Simulation summary

When the etch step (*Si)3SiF + H2O(g) + H2O(g) → (*Si)3Si(OH) + HF(g) + H2O(g) (H2O replacing F, with a second H2O as the proton's relay) on Si(111) covered by 1 ML F (one per top Si atom) (cell area 1.15 nm²) is calculated with RPBE//r2SCAN+rVV10 (remark: r2SCAN+rVV10 missed its lab check on barriers), the barrier height measured from the adsorbed state is 0.36 eV, the relative energy of the transition state, with the separated reactants as zero is 0.54 eV, the reverse activation barrier relative to the adsorbed products is 0.23 eV and the overall barrier height with desorption, max(Ej − Ei) for state j after state i is 0.54 eV.

When the etch step (*NH)3SiF + CH3F(g) → (*NH)2SiF2 + *NH(CH3) (CH3F breaking the Si-N back bond; NH in place of three of the site's O neighbours) on α-cristobalite SiO2(101) with 4.9 single silanols per nm² (1.63 nm² cell) is calculated with ωB97M-V//r2SCAN+rVV10 (remark: r2SCAN+rVV10 missed its lab check on barriers), the barrier height measured from the adsorbed state is 2.83 eV, the relative energy of the transition state, with the separated reactants as zero is 2.45 eV and the reverse barrier is 3.02 eV.

We ran rev-vdW-DF2//r2SCAN+rVV10 on the reaction CH3* + H* → CH4(g) (recombinative desorption) at two bonded surface atoms (Ge-CH3 and Ge-H) on H-covered Si(110) surface, apart from the reacting sites (surface supercell of 1.25 nm²) (remark: r2SCAN+rVV10 missed its lab check on barriers) and found that its activation barrier relative to the start of the reaction pathway is 2.39 eV and its Ea,rev (from adsorbed products) is 1.74 eV.

We ran r2SCAN+rVV10 on the reaction H(g) + H* → H2(g) (abstraction by a radical) at a surface Ge atom on H/Ge(110) (surface supercell of 1.36 nm²) (remark: this method missed its lab check on barriers; no saddle was found) and found that its activation barrier relative to the start of the reaction pathway is 0.00 eV.

When the reaction RuO2(μ-O)2* + H2 → RuHO(OH)(μ-O)2* on amorphous Si3N4 with 4.3 NH2 and 4.3 NH per nm², carrying the product of RuO4 → RuO4* (with new covalent bonds) (supercell area of 1.16 nm²) is calculated with HSE06-D3(BJ)//r2SCAN+rVV10 (remark: not checked against measurements; a spin crossing wasn't calculated; its edge-sharing tetrahedra may be unusually reactive; one patch of a glass that a learned potential made; the precursor's own reaction is doubtful; the slab has a lower form), the barrier height measured from the adsorbed state is 0.77 eV and the transition-state level, with the zero of energy at the separated reactants is 0.67 eV.

When the reaction MoCp2H2 → MoH2(C5H5)* + C5H5* (MoCp2H2 = bis(cyclopentadienyl)dihydridomolybdenum) on clean TiN(100) surface (supercell area of 1.16 nm²) is calculated with optB88-vdW//r2SCAN+rVV10 (remark: r2SCAN+rVV10 missed its lab check on barriers; a higher saddle may lie on the way; crowded by its periodic images; the adsorbed molecule has a nearly broken bond), the barrier height measured from the adsorbed state is 0.07 eV.

When the reaction SiCl4 → SiCl3* + Cl* on a-Al2O3 with an OH site density of 7.2 sites/nm² (supercell area of 1.11 nm²) is calculated with optB88-vdW//r2SCAN+rVV10 (remark: r2SCAN+rVV10 missed its lab check on barriers; a higher saddle may lie on the way; includes a surface proton's move; one patch of a glass that a learned potential made; other bonds change too; the slab has a lower form), the barrier height measured from the adsorbed state is 0.23 eV.

We ran rev-vdW-DF2//r2SCAN+rVV10 on the reaction H* + H* → H2(g) (recombinative desorption) at the two atoms of one dimer (Si-H and Sn-H) on H-passivated Si(001)-(2×1) (surface supercell of 2.36 nm²) (remark: r2SCAN+rVV10 missed its lab check on barriers; a higher saddle may lie on the way; the surface rearranged as it relaxed) and found that its activation barrier is 1.65 eV and its Ea,rev (from adsorbed products) is 0.55 eV.

When the reaction GaCl3(g) + H* → GaCl2* + HCl(g) (exchange with a surface group; the molecule's Cl atom bonds to the surface group's H atom, and the rest of the molecule stays on the surface) at a surface Ga atom on GaN(0001) surface with hydrogen adatoms (H on 3 of every 4 surface atoms, 1.05 nm² slab cell) is calculated with RPBE//r2SCAN+rVV10 (remark: not checked against measurements; a lower path may exist), the ΔE‡ (from the adsorbed state) is 1.59 eV, the ΔE‡ measured from the infinitely separated reactants is 1.07 eV and the Ea,rev (from adsorbed products) is 1.20 eV.

We ran optB88-vdW//r2SCAN+rVV10 on the reaction OH* + aniline → NHPh* + H2O on 4H-SiC(0001), with one OH on each top Si atom (0.98 nm² cell) (remark: r2SCAN+rVV10 missed its lab check on barriers; a higher saddle may lie on the way; an unconfirmed saddle; on the hexagonally stacked one of this polytype's two terraces) and found that its barrier height measured from the adsorbed state is 3.37 eV and its transition-state level, with the zero of energy at the separated reactants is 2.63 eV.

When the reaction Cl* + SiMe3(NMe2) → NMe2* + SiMe3Cl (SiMe3(NMe2) = (dimethylamino)trimethylsilane) on HfO2(-111) (monoclinic, chlorinated, terminal Cl 2.3/nm², bridging Cl 6.9/nm²) (supercell area of 1.31 nm²) is calculated with rev-vdW-DF2//r2SCAN+rVV10 (remark: r2SCAN+rVV10 missed its lab check on barriers; includes the strain of a crowded layer), the barrier height measured from the adsorbed state is 2.77 eV and the transition-state level, with the zero of energy at the separated reactants is 2.31 eV.